Computed values

Compound  Symmetry  Theory  Result
orthorhombic calcium nickel selenide (Ca2NiSe)  Cmcm, orthorhombic  r2SCAN, from the Fermi surface  mean plasma energy ħω_p 2.10 eV
trigonal GeSiP2  P3m1, trigonal  HSE06 hybrid DFT  computed bandgap 0.77 eV